First-principles data

At the PBEsol ΔSCF on r2SCAN+rVV10 geometries level, a surface O atom (bonded to 2 Ti, and to Ti of the adsorbate; 0.1 Å above the adsorbate-free surface's top heavy atom) beside the adsorbed product of the step Ti(OiPr)4 → Ti(OiPr)3* + OiPr* on bare TiO2 anatase (101) surface (surface concentration Γ = 0.86 nm⁻²) (remark: its lab check passed, but had no case like this; the product may have lower forms) shows an O 1s binding energy (referenced to the vacuum level of the adsorbate-free surface, calibrated to one measured line) of 535.99 eV and a ΔBE(O 1s) vs. the substrate peak of 0.33 eV.
At the r²SCAN level, a pair made of La substituting for Al and H at an interstitial site in alpha-aluminum oxide (net charge +1 e) (remark: such values missed their lab check) shows an initial-state shift in O 1s core-electron binding energy (ΔCEBE) from its perfect-crystal value, for a single atom 4.5 Å from the defect center of 0.57 eV.
At the r2SCAN+rVV10 level, the reaction O-H* + SnCl4 → O-SnCl3* + HCl (first ligand exchange) on hydroxylated m-HfO2(-111) surface with 2.3 nm⁻² terminal and 2.3 nm⁻² bridging OH (in-plane supercell area of 1.31 nm²) shows a computed E_LUMO − E_HOMO of the thin slab before the step (surface states counted) of 4.84 eV and a computed energy gap of the reacted thin slab including surface states once any gaseous product has left of 4.02 eV.
At the TASK level, V_Si near the SiO2/Si0.75Ge0.25(110) interface (Si0.75Ge0.25 pseudomorphic to Si) (8.7 angstroms inside the Si0.75Ge0.25 from interface 1, at a site with 3 Ge and 1 Si bonds) (remark: one site in one model; one charge is only metastable; the same calculation in HSE06 missed its lab check) shows a thermodynamic charge-state transition energy (-2/-3) from the valence band top of Si0.75Ge0.25 of 1.11 eV.